Computed values

With rev-vdW-DF2, we obtain for the band of the Mo-Cl stretch of Cl bonded to Mo (one mode per cell) at the reacting site after the step O-MoCl4* + AlMe3 → O-MoMeCl3* + AlMe2Cl (earlier: MoCl5 binds at O-H and loses Cl as HCl) on α-cristobalite SiO2(101) slab bearing 4.9 single silanols (≡Si-OH) per square nanometer of surface (1.6 nm² cell) (remark: not checked against measurements; the product may have lower forms; less sure, as it couples to atoms that were held) an IR intensity per cell with the field normal to the surface of 12 km/mol.